Computed values

| crystal | symmetry | case | theory | result |
|---|---|---|---|---|
| zinc-blende MgS | - | substitutional P impurity at the S site | r2SCAN with HSE06 band edges | donor level (+/0) above Ev 1.15 eV; donor level (+/0) below Ec 3.38 eV; acceptor level (0/-) above Ev 2.15 eV; acceptor level (0/-) below Ec 2.37 eV |
| orthorhombic-I ZrO2 | Pbca | (010) surface, ending in O over Zr, O and O | r2SCAN | energy of occupied surface states above the valence band maximum 0.31 eV; isotropic part of the surface stress tensor (positive for tension) -1.0 N/m |
| CaPd3P(100) | Aea2, orthorhombic | Pd termination above 2 Ca and, on the other side, P termination above 2 Pd | r2SCAN | surface energy γ̄ (mean of top and bottom surfaces) 1.36 J/m2; mean tensile surface stress averaged over in-plane directions 0.5 N/m |
| BiGeTe3 | P2_1/m, monoclinic | - | r2SCAN+rVV10 | layer thickness between outermost atomic planes 7.58 Å; interlayer distance in the bulk crystal 10.53 Å; distance of closest approach between atoms of different layers 3.62 Å |
| β-B2O3 | - | substitutional Al impurity at the B site | r2SCAN with HSE06 band edges | transition level (0/4-) above Ev 7.23 eV; transition level (0/4-) below Ec 3.40 eV |
| monoclinic HfO2 | - | O monovacancy next to a substitutional F impurity at the O site | r2SCAN | binding energy Eb (F_{O}^+ + V_{O}^2+ → (F_{O}–V_{O})^3+, energy cost of separating the pair) -0.37 eV; binding energy Eb (F_{O}^+ + V_{O}^+ → (F_{O}–V_{O})^2+, energy cost of separating the pair) -0.23 eV; binding energy Eb (F_{O}^+ + V_{O}^0 → (F_{O}–V_{O})^+, energy cost of separating the pair) 0.02 eV; binding energy Eb (F_{O}^+ + V_{O}^- → (F_{O}–V_{O})^0, energy cost of separating the pair) 0.32 eV |
| ScOCl | Pmmn, orthorhombic | Cl interstitial | r2SCAN+rVV10 with HSE06 band edges | number of unpaired electrons per defect of charge +1 0.00; number of unpaired electrons per defect of charge 0 1; number of unpaired electrons per defect of charge -1 0.00 |
| CaPd3V4O12 | R-3, rhombohedral | - | r2SCAN+U | calculated bandgap 0.00 eV |